Calculated properties

According to DFT-r2SCAN, a neutral Ru vacancy in Hf2Ru6C [Fm-3m] (36-atom cell) has a mean outward shift of the defect site's first shell of neighbours of 0.032 Å and a largest shift of a host atom of 0.032 Å. According to DFT-r2SCAN, a neutral Ni-on-Pt antisite in CoPtNi2 [I-4m2] (32-atom cell) has a mean outward shift of the defect site's first shell of neighbours of -0.050 Å and a largest shift of a host atom of 0.059 Å.